{"formula": "interstitial In near the interface of amorphous HfO2 on amorphous InGaZn4O7", "case": "6.0 Å into the amorphous HfO2 from interface 1, bonded to 6 O at charge +3, bonded to 1 Hf + 3 O at charge +1", "xc": "HSE", "remark": "one site in one model; shallow levels aren't counted", "stable charge across the gap of amorphous InGaZn4O7 [e]": 3}